Simulation summary

CaSnS<sub>3</sub> (P4mm) by DFT (PBEsol) -> density of states N(E) averaged over approximately E<sub>F</sub> ± 0.2 eV 0.164 states/eV per atom